Compound, System, Method, Remark, Thermochemical threshold energy at 0 K [eV]
gas-phase dissociative ionization e⁻ + CuCp(CNMe) → Cu(CNMe) + Cp⁺ + 2 e⁻, CNMe: methyl isocyanide, B2GP-PLYP-D3(BJ)//ωB97X-D3(BJ), not checked against measurements, 12.14
gas-phase ion-pair formation e⁻ + 1-C6H12 → CH2CHCH2CH2CH2⁺ (rearranged) + CH3⁻ + e⁻, parent molecule: 1-hexene, PBE0-D3(BJ)//ωB97X-D3(BJ), not checked against measurements, 10.49
the gas-phase dissociative electron attachment e⁻ + SiH(OMe)2 → SiH(OMe)⁻ + OCH3, -, PBE0-D3(BJ)//ωB97X-D3(BJ), not checked against measurements, 2.78
the gas-phase dissociative electron attachment e⁻ + GeMe2(NMe2) → GeMe(NMe2)⁻ + CH3, -, ωB97M-V//ωB97X-D3(BJ), not checked against measurements, 1.39
gas-phase dissociative ionization e⁻ + AlMe2(NiPr2) → AlMe2⁺ + NiPr2 + 2 e⁻, -, r2SCAN-D4//ωB97X-D3(BJ), not checked against measurements, 9.93
electron-impact fragmentation of SnF(NH2)2 gas into the cation Sn(NH2)2⁺ and the atomic anion F⁻, -, CCSD(T)//ωB97X-D3(BJ), not checked against measurements, 8.31
gas-phase dissociative ionization e⁻ + chd → C6H7⁺ (SMILES [CH]1C=CC=CC1) + H + 2 e⁻, "parent molecule: 1,3-cyclohexadiene", B2GP-PLYP-D3(BJ)//ωB97X-D3(BJ), this method's mean absolute error is over its lab check's limit, 9.72
the gas-phase dissociative ionization e⁻ + HfCl2(NMe2) → HfCl(NMe2)⁺ + Cl + 2 e⁻, -, PBE0-D3(BJ)//ωB97X-D3(BJ), not checked against measurements, 11.70
gas-phase ion-pair formation e⁻ + AlH(NEtMe) → Al(NEtMe)⁺ + H⁻ + e⁻, -, CCSD(T)//ωB97X-D3(BJ), not checked against measurements, 8.85
the gas-phase dissociative ionization e⁻ + GeCl4(py) → GeCl4 + pyridine⁺ + 2 e⁻, py: pyridine, r2SCAN-D4//ωB97X-D3(BJ), not checked against measurements, 8.99
the gas-phase dissociative electron attachment e⁻ + AsOI → AsO⁻ + I, -, CCSD(T)//ωB97X-D3(BJ), not checked against measurements, 0.86
gas-phase dissociative ionization e⁻ + SnMe2Et → SnMeEt⁺ + CH3 + 2 e⁻, -, PBE0-D3(BJ)//ωB97X-D3(BJ), not checked against measurements, 9.09
gas-phase dissociative electron attachment e⁻ + BCl2(acac) → BCl(acac)⁻ + Cl, acac: acetylacetonato, r2SCAN-D4//ωB97X-D3(BJ), not checked against measurements, 3.11
gas-phase dissociative electron attachment e⁻ + PtMe3 → PtMe2 + CH3⁻, -, r2SCAN-D4//ωB97X-D3(BJ), not checked against measurements, 1.42
the gas-phase dissociative electron attachment e⁻ + SnH3(SiH3) → SnH3⁻ + SiH3, -, B2GP-PLYP-D3(BJ)//ωB97X-D3(BJ), not checked against measurements, 1.04
gas-phase ion-pair formation e⁻ + Ge(O)Me → GeO⁻ + CH3⁺ + e⁻, -, B2GP-PLYP-D3(BJ)//ωB97X-D3(BJ), not checked against measurements, 10.00
Sc–I bond cleavage on electron attachment to gas-phase ScI giving I⁻ and neutral Sc, -, PBE0-D3(BJ)//ωB97X-D3(BJ), not checked against measurements; a ground state's spin is unsure, 0.34
electron-attachment-induced cleavage of vapor-phase SbHBr2 into neutral SbBr2 and the atomic hydrogen anion, -, PBE0-D3(BJ)//ωB97X-D3(BJ), not checked against measurements, 1.88
the gas-phase dissociative electron attachment e⁻ + TiCp2Cl2 → TiCp2Cl⁻ + Cl, -, PBE0-D3(BJ)//ωB97X-D3(BJ), not checked against measurements, 2.30
gas-phase dissociative ionization e⁻ + Te(OEt)2 → Te(OEt) + OEt⁺ (rearranged) + 2 e⁻, -, r2SCAN-D4//ωB97X-D3(BJ), not checked against measurements, 8.60
gas-phase ion-pair formation e⁻ + IrCp(SMe2) → IrCp⁻ + Me2S⁺ + e⁻, -, ωB97M-V//ωB97X-D3(BJ), not checked against measurements; a ground state's spin is unsure, 9.49
the gas-phase dissociative ionization e⁻ + TeMe(SMe) → TeMe + SMe⁺ + 2 e⁻, -, ωB97M-V//ωB97X-D3(BJ), not checked against measurements, 11.28
gas-phase dissociative electron attachment e⁻ + ZnMe2(PH3) → ZnMe(PH3) + CH3⁻, -, CCSD(T)//ωB97X-D3(BJ), not checked against measurements, 3.19
neutral loss of NCO on electron ionization of gaseous GeH3(NCO) (products: GeH3⁺ + NCO + 2 e⁻), -, PBE0-D3(BJ)//ωB97X-D3(BJ), not checked against measurements, 12.12
gas-phase dissociative ionization e⁻ + ZrF(NMe2)2 → ZrF(NMe2)⁺ + NMe2 + 2 e⁻, -, r2SCAN-D4//ωB97X-D3(BJ), not checked against measurements, 9.91
gas-phase ion-pair formation e⁻ + dmae → (CH3)2NCH2CHO⁺ + H⁻ + e⁻, parent molecule: 2-dimethylaminoethoxyl radical, PBE0-D3(BJ)//ωB97X-D3(BJ), not checked against measurements, 8.03
gas-phase ion-pair formation e⁻ + AlMe2(CH2tBu) → AlMe(CH2tBu)⁺ + CH3⁻ + e⁻, -, r2SCAN-D4//ωB97X-D3(BJ), not checked against measurements, 9.16
the gas-phase dissociative ionization e⁻ + ZnMe(hfac) → ZnMe⁺ + hfac + 2 e⁻, hfac: hexafluoroacetylacetonato, PBE0-D3(BJ)//ωB97X-D3(BJ), not checked against measurements, 11.67
the gas-phase ion-pair formation e⁻ + RuO(OH)2 → Ru(OH)2⁺ + O⁻ + e⁻, -, ωB97M-V//ωB97X-D3(BJ), "not checked against measurements; unsure, as CCSD(T) disagrees; a ground state's spin is unsure", 11.68
gas-phase electron-impact dissociative ionization e + AlH(SiH3) → Al(SiH3)⁺ + H + 2e, -, ωB97M-V//ωB97X-D3(BJ), not checked against measurements, 9.38
the gas-phase dissociative ionization e⁻ + tBuCl → CH3CCl(CH2)CH3 + H⁺ + 2 e⁻, parent molecule: tert-butyl chloride, PBE0-D3(BJ)//ωB97X-D3(BJ), -, 17.78
gas-phase DEA channel MnO(OH)2 + e⁻ → MnO(OH) + OH⁻, -, r2SCAN-D4//ωB97X-D3(BJ), not checked against measurements, 2.18